RPBE ΔSCF on r²SCAN+rVV10 geometries gives a surface Ru atom (bonded to 9 Ru, and to C of the adsorbate; 1.2 Å below the adsorbate-free surface's top heavy atom) beside reacted ZnMe2 (split into CH3Zn (on Ru) and CH3 (on Ru)) on Ru(0001), with a quarter layer of O in hcp hollows (2×2) (coverage 0.99 per nm²) (remark: its lab check passed, but had no case like this; other products may be lower) a BE(Ru 3d5/2) relative to the Fermi edge with single-line experimental calibration of 279.64 eV and a ΔBE(Ru 3d5/2) vs. the substrate peak of -0.36 eV.
PBEsol ΔSCF on r²SCAN+rVV10 geometries predicts that a Ru atom (in C5H5Ru; bonded to 5 C, and to 4 Ta of the surface) of the adsorbed product of the step RuCp2 → Ru(C5H5)* + C5H5* on bare Ta(110) (coverage 0.81 per nm²) (remark: its lab check passed, but had no case like this; its calibration, in a metal, may not carry over; the product may have lower forms; less sure for a transition metal in a compound) has a BE(Ru 3d5/2) relative to the Fermi edge with single-line experimental calibration of 279.48 eV.